First-principles data

rhombohedral nickel carbide (r2SCAN lattice parameters and atomic positions) was studied in LAK + Boltzmann transport with a constant relaxation time (remark: the same calculation in r2SCAN missed its lab check on Hall coefficients for a constant mean free path), where its 295 K ordinary Hall coeff. (low field, B along a, − for electrons, + for holes) equals -0.851 ×10⁻¹⁰ m³/C, its ordinary part of the weak-field Hall coefficient at 295 K for H//c (RH < 0 if electron-like) equals 1.83 ×10⁻¹⁰ m³/C and its direction-averaged initial slope dρ_H/dB of the ordinary Hall resistivity at 295 K (negative if electron-like) equals 0.042 ×10⁻¹⁰ m³/C.
Within r²SCAN + SOC + Boltzmann transport with a constant mean free path, NiAs-type PtBi (P63/mmc) (r2SCAN structure) (remark: the same calculation in r2SCAN missed its lab check) is found to have a 295 K ordinary Hall coeff. (low field, B along a, − for electrons, + for holes) of -1.03 ×10⁻¹⁰ m³/C, an ordinary part of the weak-field Hall coefficient at 295 K for H//c (RH < 0 if electron-like) of -1.99 ×10⁻¹⁰ m³/C and a direction-averaged initial slope dρ_H/dB of the ordinary Hall resistivity at 295 K (negative if electron-like) of -1.35 ×10⁻¹⁰ m³/C.
Zr5Al4 (P63/mcm) (r2SCAN structure) was studied in r²SCAN + SOC + Boltzmann transport with a constant relaxation time (remark: the same calculation in r2SCAN missed its lab check on Hall coefficients for a constant mean free path; so anisotropic that a polycrystal's value can lie far from the mean), where its 295 K ordinary Hall coeff. (low field, B along a, − for electrons, + for holes) equals -1.65 ×10⁻¹⁰ m³/C, its ordinary part of the weak-field Hall coefficient at 295 K for H//c (RH < 0 if electron-like) equals 14.5 ×10⁻¹⁰ m³/C and its direction-averaged initial slope dρ_H/dB of the ordinary Hall resistivity at 295 K (negative if electron-like) equals 3.74 ×10⁻¹⁰ m³/C.
PdY (Cmcm) (r²SCAN geometry, a < c < b setting) was studied in LAK + Boltzmann transport with a constant mean free path (remark: the same calculation in r2SCAN missed its lab check; the mean Hall coefficient's sign depends on the scattering that is assumed; so anisotropic that a polycrystal's value can lie far from the mean), where its 295 K ordinary Hall coeff. (low field, B along a, − for electrons, + for holes) equals -0.316 ×10⁻¹⁰ m³/C, its ordinary RH at 295 K (H ∥ b, low-field limit, negative if electron-like) equals 0.323 ×10⁻¹⁰ m³/C, its ordinary part of the weak-field Hall coefficient at 295 K for H//c (RH < 0 if electron-like) equals 0.142 ×10⁻¹⁰ m³/C and its direction-averaged initial slope dρ_H/dB of the ordinary Hall resistivity at 295 K (negative if electron-like) equals 0.050 ×10⁻¹⁰ m³/C.
Pd2NiTe2 (Ibam) (at the r2SCAN equilibrium geometry, lattice constants ordered c < a < b) was studied in LAK + Boltzmann transport with a constant relaxation time (remark: the same calculation in r2SCAN missed its lab check on Hall coefficients for a constant mean free path; the mean Hall coefficient's sign depends on the scattering that is assumed), where its 295 K ordinary Hall coeff. (low field, B along a, − for electrons, + for holes) equals 7.09 ×10⁻¹⁰ m³/C, its ordinary RH at 295 K (H ∥ b, low-field limit, negative if electron-like) equals -2.09 ×10⁻¹⁰ m³/C, its ordinary part of the weak-field Hall coefficient at 295 K for H//c (RH < 0 if electron-like) equals 1.23 ×10⁻¹⁰ m³/C and its direction-averaged initial slope dρ_H/dB of the ordinary Hall resistivity at 295 K (negative if electron-like) equals 2.08 ×10⁻¹⁰ m³/C.
Within HSE06 + Boltzmann transport with a constant relaxation time, MoSi2-type PdZr2 (I4/mmm) (r2SCAN lattice parameters and atomic positions) (remark: the same calculation in r2SCAN missed its lab check on Hall coefficients for a constant mean free path) is found to have a 295 K ordinary Hall coeff. (low field, B along a, − for electrons, + for holes) of 2.11 ×10⁻¹⁰ m³/C, an ordinary part of the weak-field Hall coefficient at 295 K for H//c (RH < 0 if electron-like) of -1.93 ×10⁻¹⁰ m³/C and a direction-averaged initial slope dρ_H/dB of the ordinary Hall resistivity at 295 K (negative if electron-like) of 0.765 ×10⁻¹⁰ m³/C.
HfSb (P213) (r2SCAN lattice parameters and atomic positions) was studied in HSE06 + Boltzmann transport with a constant relaxation time (remark: the same calculation in r2SCAN missed its lab check on Hall coefficients for a constant mean free path; the mean Hall coefficient's sign depends on the scattering that is assumed), where its initial slope dρ_H/dB of the ordinary Hall resistivity at 295 K (negative if electron-like) equals -0.400 ×10⁻¹⁰ m³/C.
Within r²SCAN + SOC + Boltzmann transport with a constant relaxation time, CoYC2 (Amm2) (structure optimized with r2SCAN, axes chosen so that c > b > a) (remark: the same calculation in r2SCAN missed its lab check on Hall coefficients for a constant mean free path; the mean Hall coefficient's sign depends on the scattering that is assumed) is found to have a 295 K ordinary Hall coeff. (low field, B along a, − for electrons, + for holes) of 5.63 ×10⁻¹⁰ m³/C, an ordinary RH at 295 K (H ∥ b, low-field limit, negative if electron-like) of 2.82 ×10⁻¹⁰ m³/C, an ordinary part of the weak-field Hall coefficient at 295 K for H//c (RH < 0 if electron-like) of -9.29 ×10⁻¹⁰ m³/C and a direction-averaged initial slope dρ_H/dB of the ordinary Hall resistivity at 295 K (negative if electron-like) of -0.282 ×10⁻¹⁰ m³/C.
Within HSE06 + Boltzmann transport with a constant mean free path, LuMo6Se8 (R-3) (r2SCAN structure) (remark: the same calculation in r2SCAN missed its lab check; the mean Hall coefficient's sign depends on the scattering that is assumed; so anisotropic that a polycrystal's value can lie far from the mean) is found to have a 295 K ordinary Hall coeff. (low field, B along a, − for electrons, + for holes) of 9.48 ×10⁻¹⁰ m³/C, an ordinary part of the weak-field Hall coefficient at 295 K for H//c (RH < 0 if electron-like) of -30.7 ×10⁻¹⁰ m³/C and a direction-averaged initial slope dρ_H/dB of the ordinary Hall resistivity at 295 K (negative if electron-like) of -3.91 ×10⁻¹⁰ m³/C.
1T-titanium ditelluride (P-3m1) was studied in PBEsol + Boltzmann transport with electron-phonon scattering (remark: the same calculation in r2SCAN missed its lab check on Hall coefficients for a constant mean free path; without dispersion, so weakly bound layers or chains may lie too far apart; the lattice has imaginary phonons at 295 K in one or more functionals; so anisotropic that a polycrystal's value can lie far from the mean; the functionals disagree on the Hall coefficient's sign), where its 295 K ordinary Hall coeff. (low field, B along a, − for electrons, + for holes) equals 4.30 ×10⁻¹⁰ m³/C, its ordinary part of the weak-field Hall coefficient at 295 K for H//c (RH < 0 if electron-like) equals 2.57 ×10⁻¹⁰ m³/C, its direction-averaged initial slope dρ_H/dB of the ordinary Hall resistivity at 295 K (negative if electron-like) equals 3.72 ×10⁻¹⁰ m³/C and its phonon-limited Hall mobility at 295 K from direction-averaged transport coefficients equals 8.9 cm² V⁻¹ s⁻¹.
HfAs2 (Pnma) (r2SCAN structure, axes b < a < c) was studied in r²SCAN + Boltzmann transport with a constant relaxation time (remark: this method missed its lab check on Hall coefficients for a constant mean free path; a component's sign depends on the scattering that is assumed; so anisotropic that a polycrystal's value can lie far from the mean), where its 295 K ordinary Hall coeff. (low field, B along a, − for electrons, + for holes) equals 87.7 ×10⁻¹⁰ m³/C, its ordinary RH at 295 K (H ∥ b, low-field limit, negative if electron-like) equals -6.26 ×10⁻¹⁰ m³/C, its ordinary part of the weak-field Hall coefficient at 295 K for H//c (RH < 0 if electron-like) equals 34.5 ×10⁻¹⁰ m³/C and its direction-averaged initial slope dρ_H/dB of the ordinary Hall resistivity at 295 K (negative if electron-like) equals 38.7 ×10⁻¹⁰ m³/C.
Ni4LaB (P6/mmm) (r2SCAN lattice parameters and atomic positions) was studied in HSE06 + Boltzmann transport with a constant relaxation time (remark: the same calculation in r2SCAN missed its lab check on Hall coefficients for a constant mean free path; so anisotropic that a polycrystal's value can lie far from the mean), where its 295 K ordinary Hall coeff. (low field, B along a, − for electrons, + for holes) equals 3.28 ×10⁻¹⁰ m³/C, its ordinary part of the weak-field Hall coefficient at 295 K for H//c (RH < 0 if electron-like) equals 8.19 ×10⁻¹⁰ m³/C and its direction-averaged initial slope dρ_H/dB of the ordinary Hall resistivity at 295 K (negative if electron-like) equals 4.91 ×10⁻¹⁰ m³/C.
Within r²SCAN + Boltzmann transport with a constant mean free path, polarite (BiPbPd2) (r2SCAN-optimized geometry with lattice parameters b < a < c) (remark: this method missed its lab check; a component's sign depends on the scattering that is assumed; the bands' parts of the mean Hall coefficient nearly cancel, so unequal scattering could change even its sign) is found to have a 295 K ordinary Hall coeff. (low field, B along a, − for electrons, + for holes) of -1.71 ×10⁻¹⁰ m³/C, an ordinary RH at 295 K (H ∥ b, low-field limit, negative if electron-like) of -0.177 ×10⁻¹⁰ m³/C, an ordinary part of the weak-field Hall coefficient at 295 K for H//c (RH < 0 if electron-like) of 1.03 ×10⁻¹⁰ m³/C and a direction-averaged initial slope dρ_H/dB of the ordinary Hall resistivity at 295 K (negative if electron-like) of -0.284 ×10⁻¹⁰ m³/C.
CuTi2 (I4/mmm) was studied in PBEsol + Boltzmann transport with electron-phonon scattering (remark: the same calculation in r2SCAN missed its lab check on Hall coefficients for a constant mean free path), where its 295 K ordinary Hall coeff. (low field, B along a, − for electrons, + for holes) equals 6.26 ×10⁻¹⁰ m³/C, its ordinary part of the weak-field Hall coefficient at 295 K for H//c (RH < 0 if electron-like) equals 0.612 ×10⁻¹⁰ m³/C, its direction-averaged initial slope dρ_H/dB of the ordinary Hall resistivity at 295 K (negative if electron-like) equals 4.38 ×10⁻¹⁰ m³/C and its phonon-limited Hall mobility at 295 K from direction-averaged transport coefficients equals 18 cm² V⁻¹ s⁻¹.
Within HSE06 + Boltzmann transport with a constant mean free path, LaAg2Si2 (I4/mmm) (r2SCAN structure) (remark: the same calculation in r2SCAN missed its lab check) is found to have a 295 K ordinary Hall coeff. (low field, B along a, − for electrons, + for holes) of 4.72 ×10⁻¹⁰ m³/C, an ordinary part of the weak-field Hall coefficient at 295 K for H//c (RH < 0 if electron-like) of 2.15 ×10⁻¹⁰ m³/C and a direction-averaged initial slope dρ_H/dB of the ordinary Hall resistivity at 295 K (negative if electron-like) of 3.86 ×10⁻¹⁰ m³/C.
Within HSE06 + Boltzmann transport with a constant mean free path, WNiP2 (P63/mmc) (r2SCAN structure) (remark: the same calculation in r2SCAN missed its lab check) is found to have a 295 K ordinary Hall coeff. (low field, B along a, − for electrons, + for holes) of 1.34 ×10⁻¹⁰ m³/C, an ordinary part of the weak-field Hall coefficient at 295 K for H//c (RH < 0 if electron-like) of -15.0 ×10⁻¹⁰ m³/C and a direction-averaged initial slope dρ_H/dB of the ordinary Hall resistivity at 295 K (negative if electron-like) of -4.09 ×10⁻¹⁰ m³/C.